Computed values

BeTiO3 (space group Fddd, orthorhombic) | r²SCAN | theoretical density 3.78 g cm⁻³ | energy relative to competing phases 140 meV atom⁻¹ | energy of cohesion 6.45 eV atom⁻¹
RbRuO4 (space group I41/a) | r²SCAN+rVV10 | theoretical density 3.85 g cm⁻³ | energy of cohesion 4.39 eV atom⁻¹
IrZn (space group R-3m, rhombohedral) | r²SCAN | theoretical density 15.44 g cm⁻³ | energy of cohesion 4.50 eV atom⁻¹ | density of states at the Fermi energy 0.36 per eV per atom
ArKTeF7 (space group Cmcm, orthorhombic) | r²SCAN | theoretical density 2.83 g cm⁻³ | energy of cohesion 3.04 eV atom⁻¹